ZrSSe (S-Zr-Se from the top) on ZrS2 in the AbC AbC stacking, stacking written from the bottom layer up, anion sites capitalized, lattice mismatch fully accommodated by strain by rev-vdW-DF2 (remark: not checked against measurements; sensitive to the choice of valence shells) -> d_int (distance between the layers' facing atomic planes) 2.944 Å
gaseous Hf(NMe2)3(OSiH3), name: tris(dimethylamido)(siloxo)hafnium by binary-encounter-Bethe (BEB) theory on G0W0 levels//ωB97X-D3(BJ) (remark: not checked against measurements) -> peak value of the total electron ionisation cross-section Q_ion 36.9 Å², electron ionization (EI) cross-section peak energy 73 eV